La3CuSnSe7 (space group P63), +1.2% biaxial strain in the (0001) plane / r²SCAN / total (electronic + ionic) dielectric constant 18
tetragonal CsNaPdH2 (space group #107) / r²SCAN (remark: without LO-TO splitting) / highest-frequency Γ mode without LO–TO splitting 1757 cm-1